Relaxed structures from a DFT study of Zr on Ga's site in GaAs (F-43m)

They can include metastable forms, forms that only their symmetry keeps from distorting, and reference structures, such as a clean host or a free molecule. Many lattices were held, and may come from another functional. Learned potentials proposed many of the starting structures, and made any amorphous part.

A supercell with the defect (108 As, 107 Ga and 1 Zr atoms, net moment 1 μB), relaxed in HSE06:
216
Lattice="0 0 -17.0037 17.0042 0 0 0 -17.0043 0" pbc="T T T"
Ga 2.881 -14.132 -16.997
Ga 11.319 -11.319 -17.002
Ga 5.688 -5.687 -17.001
Ga 14.124 -2.872 -16.998
As 7.088 -15.586 -15.587
As 12.742 -15.585 -15.584
As 15.583 -12.752 -15.589
As 4.285 -12.723 -15.581
As 9.916 -12.749 -15.586
As 1.417 -9.919 -15.587
As 7.093 -9.909 -15.582
As 12.752 -9.918 -15.586
As 4.252 -7.086 -15.586
As 9.911 -7.094 -15.582
As 15.587 -7.085 -15.587
As 1.421 -4.251 -15.589
As 7.088 -4.254 -15.585
As 12.719 -4.279 -15.582
As 4.261 -1.419 -15.584
As 9.916 -1.417 -15.586
As 1.515 -15.496 -15.501
As 15.49 -1.503 -15.506
Ga 5.68 -14.166 -14.167
Ga 11.33 -14.167 -14.167
Ga 2.837 -11.332 -14.169
Ga 8.503 -11.333 -14.166
Ga 14.171 -11.336 -14.17
Ga 0 -8.502 -14.168
Ga 5.667 -8.501 -14.167
Ga 11.338 -8.503 -14.167
Ga 2.833 -5.668 -14.17
Ga 8.501 -5.672 -14.166
Ga 14.168 -5.671 -14.17
Ga 5.674 -2.837 -14.167
Ga 11.324 -2.838 -14.167
Ga 8.502 0 -14.167
Ga 0.001 -14.143 -14.143
Ga 17.001 -2.859 -14.145
Ga 2.883 0.001 -14.129
Ga 14.124 0 -14.133
As 15.584 -15.591 -12.754
As 12.753 -12.753 -12.753
As 4.251 -9.918 -12.751
As 9.92 -9.918 -12.751
As 15.586 -9.919 -12.752
As 1.417 -7.085 -12.752
As 7.084 -7.086 -12.751
As 12.753 -7.086 -12.751
As 4.251 -4.251 -12.753
As 1.42 -1.413 -12.754
As 4.285 -15.58 -12.724
As 9.915 -15.585 -12.749
As 1.419 -12.733 -12.734
As 7.088 -12.749 -12.749
As 9.915 -4.255 -12.749
As 15.585 -4.269 -12.735
As 7.088 -1.419 -12.75
As 12.721 -1.423 -12.727
Ga 11.318 -17 -11.318
Ga 2.836 -14.169 -11.332
Ga 8.503 -14.167 -11.332
Ga 14.171 -14.17 -11.336
Ga 0.001 -11.326 -11.325
Ga 5.668 -11.334 -11.334
Ga 11.337 -11.336 -11.335
Ga 2.835 -8.501 -11.335
Ga 8.502 -8.502 -11.335
Ga 14.17 -8.503 -11.335
Ga -0.001 -5.678 -11.326
Ga 5.667 -5.669 -11.335
Ga 11.337 -5.67 -11.334
Ga 2.833 -2.834 -11.336
Ga 8.501 -2.838 -11.333
Ga 14.169 -2.835 -11.333
Ga 0 0 -11.336
Ga 5.688 -0.004 -11.316
As 1.417 -15.587 -9.919
As 7.093 -15.582 -9.909
As 12.752 -15.586 -9.918
As 4.252 -12.751 -9.918
As 9.92 -12.751 -9.918
As 15.586 -12.752 -9.919
As 1.418 -9.915 -9.915
As 7.085 -9.918 -9.918
As 12.752 -9.919 -9.919
As 4.252 -7.085 -9.919
As 9.919 -7.086 -9.919
As 15.586 -7.089 -9.915
As 1.417 -4.252 -9.919
As 7.084 -4.253 -9.918
As 12.753 -4.253 -9.918
As 4.252 -1.418 -9.918
As 9.912 -1.422 -9.91
As 15.587 -1.417 -9.919
Ga 0 -14.169 -8.502
Ga 5.667 -14.167 -8.501
Ga 11.337 -14.168 -8.503
Ga 2.835 -11.335 -8.501
Ga 8.502 -11.335 -8.502
Ga 14.17 -11.335 -8.502
Ga 0 -8.502 -8.502
Ga 5.669 -8.502 -8.502
Ga 11.336 -8.502 -8.502
Ga 2.835 -5.669 -8.503
Ga 8.502 -5.669 -8.502
Ga 14.17 -5.669 -8.501
Ga 0 -2.835 -8.502
Ga 5.667 -2.837 -8.503
Ga 11.338 -2.837 -8.501
Ga 2.835 0 -8.502
Ga 8.503 0 -8.502
Ga 14.169 0 -8.502
As 4.252 -15.586 -7.086
As 9.912 -15.582 -7.094
As 15.587 -15.587 -7.085
As 1.417 -12.752 -7.086
As 7.084 -12.751 -7.086
As 12.752 -12.751 -7.086
As 4.252 -9.919 -7.085
As 9.919 -9.918 -7.086
As 15.586 -9.915 -7.089
As 1.419 -7.089 -7.089
As 7.085 -7.086 -7.086
As 12.752 -7.085 -7.085
As 4.252 -4.253 -7.087
As 9.92 -4.253 -7.086
As 15.586 -4.252 -7.086
As 1.417 -1.417 -7.086
As 7.092 -1.422 -7.095
As 12.752 -1.418 -7.087
Ga 5.687 -17 -5.686
Ga 2.833 -14.17 -5.668
Ga 8.502 -14.167 -5.671
Ga 14.169 -14.169 -5.672
Ga -0.001 -11.326 -5.677
Ga 5.667 -11.335 -5.668
Ga 11.337 -11.335 -5.669
Ga 2.835 -8.503 -5.669
Ga 8.502 -8.502 -5.669
Ga 14.17 -8.502 -5.669
Ga 0.001 -5.679 -5.678
Ga 5.668 -5.67 -5.67
Ga 11.337 -5.669 -5.668
Ga 2.836 -2.835 -5.672
Ga 8.503 -2.838 -5.671
Ga 14.17 -2.834 -5.668
Ga 0 0 -5.668
Ga 11.318 -0.004 -5.686
As 1.42 -15.59 -4.25
As 7.088 -15.585 -4.255
As 12.722 -15.58 -4.278
As 4.251 -12.753 -4.252
As 9.916 -12.749 -4.255
As 15.585 -12.734 -4.27
As 1.417 -9.918 -4.252
As 7.084 -9.918 -4.253
As 12.752 -9.918 -4.253
As 4.252 -7.086 -4.253
As 9.92 -7.086 -4.253
As 15.586 -7.085 -4.252
As 1.419 -4.27 -4.271
As 7.088 -4.255 -4.256
As 12.753 -4.251 -4.252
As 4.283 -1.424 -4.279
As 9.915 -1.419 -4.255
As 15.583 -1.414 -4.251
Ga 17.001 -14.144 -2.859
Ga 0 -2.862 -2.861
Ga 2.881 -0.001 -2.872
Ga 14.124 0.001 -2.871
Ga 5.674 -14.167 -2.837
Ga 11.326 -14.166 -2.837
Ga 2.833 -11.337 -2.833
Ga 8.502 -11.333 -2.837
Ga 14.168 -11.333 -2.834
Ga 0 -8.502 -2.835
Ga 5.667 -8.503 -2.836
Ga 11.337 -8.501 -2.836
Ga 2.837 -5.672 -2.834
Ga 8.503 -5.672 -2.837
Ga 14.171 -5.668 -2.833
Ga 5.679 -2.838 -2.837
Ga 11.33 -2.838 -2.837
Ga 8.502 0 -2.837
As 15.492 -15.501 -1.498
As 1.516 -1.509 -1.503
As 4.261 -15.585 -1.42
As 9.916 -15.587 -1.418
As 1.421 -12.753 -1.416
As 7.088 -12.749 -1.419
As 12.72 -12.725 -1.423
As 4.252 -9.918 -1.418
As 9.912 -9.91 -1.421
As 15.587 -9.919 -1.417
As 1.417 -7.085 -1.417
As 7.093 -7.096 -1.421
As 12.752 -7.086 -1.418
As 4.286 -4.282 -1.423
As 9.915 -4.255 -1.419
As 15.583 -4.252 -1.415
As 7.088 -1.417 -1.418
As 12.741 -1.419 -1.421
Ga 8.502 -14.167 0
Ga 14.125 -14.133 -0.007
Ga 0.001 -11.337 0
Ga 5.687 -11.318 -0.002
Ga 2.836 -8.502 0
Ga 8.503 -8.503 0.001
Ga 14.169 -8.502 0
Ga 0 -5.668 0
Ga 11.318 -5.686 -0.002
Ga 2.882 -2.874 -0.007
Ga 8.502 -2.837 0
Zr 0.009 -0.002 0.002
Ga 5.673 0 0
Ga 11.331 0 0
